With r2SCAN, we obtain for electron self-trapping in B3 beryllium monosulfide (remark: no self-trapped carrier was found) a self-trapping energy E_ST of 0.00 eV.
With r2SCAN+rVV10 with HSE06 band edges, we obtain for the point defect V_In in In2BaSe4 [Fddd] (32h position, fractional coordinates 0.09, 0.3, 0.25) a zero-phonon energy for hole capture at a centre of charge 0 of 1.50 eV and a reorganization energy for hole capture by the q = 0 defect of 1.06 eV.